Calculated properties

crystal, space group, functional, P–O nearest-neighbor distance [Å], Fe–O nearest-neighbor distance [Å], Mg–O nearest-neighbor distance [Å]
MgFe₂O(PO₄)₂, "Pnma, orthorhombic", r2SCAN+U, 1.50, 1.90, 2.04